According to harmonic transition-state theory on rev-vdW-DF2, the reaction H2* → 2 H* on Ru(10-15) precovered with 11.8 O per nm² (1.35 nm² cell) (remark: this method missed its lab check on clean surfaces' barriers; the search may have missed a lower arrangement of the layer; no saddle, and the path may rise further) has a log10 k_fwd (s⁻¹) at 200 °C of 11.8, a log10 k_fwd (s⁻¹) at 300 °C of 12.0, a log10 k_fwd (s⁻¹) at 400 °C of 12.1, a log₁₀(k_−1/s⁻¹), reverse step, per site with θ = 1 for each reacting adsorbate, T = 300 °C of 13.1 and a log₁₀ of the reaction probability per gas-surface collision at 300 °C, without blocking by the layer of -0.5. According to harmonic transition-state theory on optB88-vdW//rev-vdW-DF2, the reaction Al(acac)(CH3)2* → Al(CH3)2* + acac* on Mo(110) (acac: acetylacetonate) (remark: the same calculation in rev-vdW-DF2 missed its lab check on barriers) has a log10 k_fwd (s⁻¹) at 200 °C of 9.0, a log10 k_fwd (s⁻¹) at 300 °C of 9.8, a log10 k_fwd (s⁻¹) at 400 °C of 10.4, a log₁₀(k_−1/s⁻¹), reverse step, per site with θ = 1 for each reacting adsorbate, T = 300 °C of 11.9 and a base-10 logarithm of the reactive sticking coefficient at 300 °C of 0.0.